Computed values

| formula | symmetry | method | average distance d_avg from Al to the 12 nearest atoms [angstrom] |
|---|---|---|---|
| CdIrAlSn | Cmc21 | r²SCAN | 3.005 |
| Rh2Al3In3 | Pmc21 | GGA-PBEsol | 2.984 |